Simulation summary

## NbRu(101) (P4/mmm) deposited on MgSb₂O₆(100) (P4₂/mnm)
r2SCAN+rVV10 results
remark: this method failed a lab check: work of separation
work of separation (WoS): 3.97 J/m2

## Pm-3m MgPd(110) on Cmcm SnSe(010)
r2SCAN+rVV10 results
remark: this method failed a lab check: work of separation
work of separation (WoS): 0.99 J/m2

## Sc(0001)/C-terminated antiperovskite-structured Ti₃AlC(111) interface
r2SCAN+rVV10 results
interfacial cleavage energy: 4.11 J/m2
W_adh (upper limit 2 × metal surface energy): 3.00 J/m2
equilibrium contact angle: 0 °
equilibrium interfacial distance d_0: 1.27 angstrom

## ZnGeO₃(0001) (R3̄) deposited on BN(111)B (F4̄3m)
r2SCAN+rVV10 results
work of separation (WoS): 2.12 J/m2
shortest interatomic distance across the interface: 1.43 angstrom
interfacial dipole: -1.58 eV

## Pm-3m SrTl(111) on P63/mmc Ti2AlN(0001)
r2SCAN+rVV10 results
work of separation (WoS): 2.64 J/m2
shortest interatomic distance across the interface: 2.91 angstrom
contact potential: -1.47 eV

## Fm-3m Co2FeSi(110) on Cc Ga2Se3(010)
r2SCAN+rVV10 results
remark: this method failed a lab check: work of separation
work of separation (WoS): 1.46 J/m2

## Cr₅B₃(112) (I4/mcm) deposited on BaMg₂P₂(0001) (P3̄m1)
r2SCAN+rVV10 results
remark: this method failed a lab check: work of separation
work of separation (WoS): 2.40 J/m2

## BaO₂(001) (I4/mmm) deposited on Cs₂PbCl₆(100) (Fm3̄m)
r2SCAN+rVV10 results
work of separation (WoS): 0.21 J/m2
shortest interatomic distance across the interface: 3.10 angstrom
interfacial dipole: 0.04 eV